When a vacancy on the O sublattice in monoclinic hafnium(IV) oxide (at the O site with 3 Hf neighbors (average distance 2.08 Å), spin moment 0 μB in the +2 charge state and 1 μB in the +1 charge state) is calculated with DD-r2SCAN (remark: the host also self-traps holes; such values missed their lab check), the vertical transition energy for radiative hole capture, initial charge state +1 is 2.75 eV and the vertical excitation energy from the VBM to the defect level, initial charge state +2 is 5.36 eV.
When Mg replacing Si in α-quartz silicon(IV) oxide (space group #154) (net spin moment: 0 μB for charge 0, 1 μB for charge -1) is calculated with r²SCAN (remark: it has rearranged away from the named sites; the spin is unsure; a lower electronic state was found; such energies were too low in their lab check), the vertical emission energy for recombination of a conduction band electron with the defect in charge state 0 is 0.23 eV, the Franck-Condon photoionization energy for electron release from charge -1 is 6.43 eV, the vertical transition energy for radiative hole capture, initial charge state -1 is 0.18 eV and the vertical excitation energy from the VBM to the defect level, initial charge state 0 is 6.38 eV.
When a vacancy on the Si sublattice paired with C replacing Si in zinc-blende SiGe (space group #216) (ordered alloy, total magnetic moment 0 μB for q = 0 and 1 μB for q = -1) is calculated with HISS (remark: the same atoms are lower as another defect; the spin is unsure; such values missed their lab check), the vertical emission energy for recombination of a conduction band electron with the defect in charge state 0 is 0.52 eV, the Franck-Condon photoionization energy for electron release from charge -1 is 0.81 eV, the vertical transition energy for radiative hole capture, initial charge state -1 is 0.54 eV and the vertical excitation energy from the VBM to the defect level, initial charge state 0 is 0.83 eV.
We ran DD-r2SCAN on the Cu interstitial paired with a substitutional C dopant in diamond cubic elemental silicon (total spin moment of 1 μB in the 0 charge state and 0 μB in the -1 charge state, with a metastable structure in the 0 charge state) (remark: one charge is never the lowest (negative U); the pair isn't bound at some charges; such values missed their lab check) and found that its vertical emission energy for recombination of a conduction band electron with the defect in charge state 0 is 0.05 eV, its Franck-Condon photoionization energy for electron release from charge -1 is 0.77 eV, its vertical transition energy for radiative hole capture, initial charge state -1 is 0.38 eV and its vertical excitation energy from the VBM to the defect level, initial charge state 0 is 1.10 eV.